Calculated properties

r²SCAN run on Pd4CuIn [C2/m], (100) face, 12.5 Å thick layer finished: mean distance to the nearest neighbour = 2.707 Å, distance between the film's outermost nuclei = 11.07 Å, shortest distance between two atoms = 2.691 Å
HSE06 run on aluminium monoxycarbide (Al2CO) [I-42d], (110) face, 7.8 Å thick layer finished: ionization potential = 5.39 eV
HSE12s run on Pd4BiAs3 [Imm2], (010) face, 6.0 Å thick layer (remark: doubtful: it includes the strain energy of another functional's geometry) finished: surface energy = 1.00 J/m2
HSE06 run on MgMnSi [P4/nmm], (100) face, 7.6 Å thick layer finished: density of states within about 0.2 eV of the Fermi level = 0.347 states/eV per atom, spin polarisation near the Fermi level = -14.91 %
GGA-PBEsol run on FeCuGe4 [Fmmm], chromium dopant on an iron site, substituted fraction x = 1/4 finished: density of states within about 0.4 eV of the Fermi level = 0.469 states/eV per atom
r2SCAN+rVV10 run on orthorhombic gallium sesquiselenide, aluminum dopant on a gallium site, substituted fraction x = 1/18 finished: substitution energy = -0.74 eV
GGA-PBEsol run on Mg2CdS2Se [Cmc21], (100) surface, 18.5 Å film finished: ionization potential = 6.20 eV
rev-vdW-DF2 run on PtCu2Al [I-4m2] finished: density of states within about 0.2 eV of the Fermi level = 0.337 states/eV per atom, mean Fermi velocity = 7.972 10⁵ m/s
optPBE-vdW run on CsH4AlO2F4 [C2/c], neutral H interstitial, 24-atom cell (remark: doubtful: differences from other cells or methods may come from unequal k-meshes, smearings or other settings) finished: largest spin moment on one atom = 0.381 μB
r2SCAN+D3(BJ) run on ScAg2ZnF7 [Imm2], copper dopant on a zinc site, substituted fraction x = 1/4 (remark: doubtful: it includes the strain energy of another functional's geometry) finished: substitution energy = 2.35 eV
LDA run on Ti2Co3Sn2 [R3m], iron dopant on a cobalt site (site 2 of 3), substituted fraction x = 1/12 (remark: doubtful: it includes the strain energy of another functional's geometry) finished: substitution energy = 0.25 eV
GGA-PBEsol run on PdTl2Br5Cl [I4mm] finished: calculated band gap = 0.25 eV
GGA-PBEsol run on CuHg2InSe4 [Cm], (010) face, 8.4 Å thick layer finished: electron affinity = 4.47 eV
r2SCAN+D3(BJ) run on HfVS2Se2 [Cm], two-dimensional crystal, 1 layer thick finished: cleavage energy = 0.38 J/m2
BEEF-vdW run on PdNiAu2Sn4 [P2/m], germanium dopant on a tin site (6-fold site), substituted fraction x = 1/16 (remark: doubtful: it includes the strain energy of another functional's geometry) finished: substitution energy = 0.41 eV
HSE06 run on IrIn3 [Cmcm], neutral indium vacancy defect (3-fold site), 24-atom host supercell finished: density of states within about 0.4 eV of the Fermi level = 0.349 states/eV per atom
rMS-RPBEl run on CaCu5-type SrPt5, neutral argon interstitial, 36-atom host supercell finished: density of states within about 0.4 eV of the Fermi level = 0.663 states/eV per atom
r2SCAN+rVV10 run on Ca2Tl2S2BrCl [Pm] finished: volume = 28.4 Å³/atom
GGA-PBEsol run on Ba3VO6 [Cmc21], cesium dopant on a barium site (7-fold site), Cs doping level: 8.33% finished: calculated widest gap near the Fermi level = 1.807 eV, calculated gap between filled and empty levels = 0.076 eV
HSE06 run on vacancy-ordered double perovskite K2RuBr6, neutral ruthenium antisite on the bromine site, 36-atom host supercell finished: largest spin moment on one atom = 1.484 μB
B3LYP run on Sr2ScRuO6 [C2/m], neutral oxygen vacancy defect (5-fold site), 30-atom host supercell (remark: not the ground state) finished: calculated gap between filled and empty levels = 0.000 eV, net spin moment of the cell = 9 μB, largest spin moment on one atom = 2.168 μB
r2SCAN+SOC run on WRu3Al2 [P4/mmm] finished: density of states within about 0.2 eV of the Fermi level = 0.500 states/eV per atom
rev-vdW-DF2 run on δ3-molybdenum mononitride, lanthanum dopant on a molybdenum site (site 1 of 2), substituted fraction x = 1/16 finished: density of states within about 0.4 eV of the Fermi level = 0.436 states/eV per atom
HSE06 run on YbRu2Ge2 [I4/mmm] finished: density of states within about 0.4 eV of the Fermi level = 0.475 states/eV per atom